Calculated properties

DFT-r2SCAN gives the terbium iridium germanide TbIrGe$_{2}$ (Immm) an E$_{f}$ of -0.89 eV atom⁻¹. DFT-r2SCAN gives the Ru-Zr-Ga compound Ru$_{2}$ZrGa (P4/mmm) a bulk elastic modulus of 206 GPa. DFT-HSE06 predicts that CrGeSe3 (P21/m) has a theoretical smallest direct gap of 1.08 eV. DFT-r2SCAN gives orthorhombic VWPt2 (Cmmm, orthorhombic) a size of the spin moment per vanadium atom with spin-orbit interaction included of 1.26 Bohr magnetons and a size of the spin moment per tungsten atom with spin-orbit interaction included of 0.16 Bohr magnetons. DFT-r2SCAN gives CaRu2GeSi (I4mm) a L* value of 73, a CIELAB red-green coordinate a* of -1, a b* of 7 and a C* of 7. DFT-r2SCAN gives the Ru-Zr-In compound Ru$_{2}$ZrIn (P4/mmm) an average partial charge on ruthenium by Bader partitioning of -0.98 e, an average partial charge on zirconium by Bader partitioning of 1.60 e and an average partial charge on indium by Bader partitioning of 0.36 e. r2SCAN+rVV10 gives the chromium titanium telluride CrTi$_{3}$Te$_{8}$ (R-3m) a C11 of 69.6 GPa, a C12 of 21.3 GPa, a C13 of 18.1 GPa, a C33 of 30.7 GPa, a C44 of 7.2 GPa and a C14 of 0.3 GPa. DFT-r2SCAN predicts that Cs3BaMg2F9 (P-3m1) has an electron band mass of 0.49 m_0. DFT-r2SCAN predicts that the calcium nickel silver nitride Ca$_{2}$NiAgN (P4/mmm) has a DOS at E$_{F}$ of 0.38 per eV per atom. r2SCAN+rVV10 shifted to the HSE06 gap predicts that the rubidium sodium manganese sulfide RbNa$_{2}$MnS$_{4}$ (I-42m) has a theoretical absorption onset energy minus bandgap of 0.12 eV, a direct absorption onset at α = 10 μm⁻¹ of 2.22 eV, an absorption coefficient at 589 nm from direct transitions of 5.1 per μm and an ideal solar conversion efficiency of a 0.5 micron thick PV cell without phonon-assisted absorption of 21.4 %. DFT-r2SCAN gives the platinum titanium nitride PtTi$_{6}$N$_{4}$ (Cmcm) an E$_{f}$ of -1.66 eV atom⁻¹. r2SCAN+rVV10 gives the potassium rhodium neptunium selenide K$_{2}$Rh$_{2}$NpSe$_{6}$ (C2/m) a DOS-weighted average of E − E$_{VBM}$ over occupied Np 5f states of -0.55 eV, a Se 4p PDOS per atom integrated over occupied states of 4.5 and a DOS-weighted average of E − E$_{VBM}$ over occupied Se 4p states of -2.70 eV.